{"formula": "O diffusion along the coherent interface of Ir(111) with Ru(0001)", "case": "matched at 1:1 surface cells, rotated by 0°, Ru strained by 0.5% and 0.5%", "xc": "RPBE", "remark": "the same calculation in r2SCAN missed its lab check; an idealized interface", "solute segregation energy from the preferred site in bulk iridium (negative for binding) [eV]": -0.71}